compound & case & theory & result \\
\hline
the reactant complex of the gas-phase protolysis MoBr4 + N2H4 → Mo(NH2NH)Br3 + HBr & triplet & ωB97X-D3(BJ) & Mo-Br bond length (bond that breaks during the reaction) 2.40 Å; MBO of the Mo–Br bond that breaks in the reaction 1.07; H-N bond length (bond that breaks during the reaction) 1.02 Å; MBO of the H–N bond that breaks in the reaction 0.98; r(Mo–N) for the bond made in the reaction 2.26 Å; Mayer bond order for the molybdenum–nitrogen bond established in the course of the reaction 0.50 \\
gas-phase reaction between MoBr₄ and SiCl₃ yielding MoBr₃ and SiBrCl₃ by abstraction & - & ωB97X-D3(BJ) & internuclear separation of the reacting Mo–Br bond in the first reactant 2.36 Å; Mayer's bond order for the reacting molybdenum-bromine bond in the first-listed reactant 1.17; net charge on the Mo atom in reactant 1 by Hirshfeld partitioning 0.49 e \\